Calculated properties

When the N-N pair (N_S–N_S) in 2H-S2W (P63/mmc) (2H polytype, at the measured lattice, charge 0, Cs symmetry, local vibrational mode: the 6th highest of 8, shared by the defect's N and N) is calculated with r2SCAN meta-GGA, the harmonic wavenumber shift Δν for double ¹⁵N-for-¹⁴N substitution of the defect's two nitrogen atoms is -18.4 1/cm.
When an O atom (bonded to 2 Ga and 1 Zn; 1.80 Å from the defect) at an O vacancy (charge +2; the missing O was bonded to 2 Ga and 2 Zn; nearest metals Ga at 1.7 Å, Zn at 2.1 Å, Ga at 2.5 Å, Zn at 2.7 Å and Ga at 3.1 Å) in amorphous InGaZnO4 of low density (4.75 g/cm³) is calculated with r2SCAN meta-GGA (remark: not checked against measurements; a learned potential made the glass; includes a lasting rearrangement of the glass; without the cell's charged background, about 0.2 eV higher per unit of positive charge; with the core hole its sign may differ), the O 1s binding energy shift without final-state effects, relative to the O average in the defect-free film is 0.51 eV and the O 1s binding energy shift in the initial-state approximation, relative to the same atom without the defect is 0.04 eV.
When the reaction Rh(MeCp)(chd)* → Rh(MeCp)* + chd* on Rh(111) precovered with 1.3 (MeCp) per nm² (1.57 nm² cell, chd: 1,3-cyclohexadiene) is calculated with optB88-vdW//rev-vdW-DF2 (remark: the same calculation in rev-vdW-DF2 missed its lab check on clean surfaces' barriers; the barrier may be too high, as the path starts above the reactants' lowest state; the saddle is mainly another motion than the bond's breaking), the activation barrier relative to the adsorbed reactant is 1.38 eV and the transition-state energy relative to the gas-phase reactant is 0.25 eV.
When w-Zn0.67Mg0.33O with 4.17% Se on the anion sublattice (unstressed, disorder represented by a single Zn32Mg16O46Se2 quasirandom cell) is calculated with HSE06 hybrid DFT (remark: not checked against measurements), the √(C_33^D/ρ) is 6.65 km/s.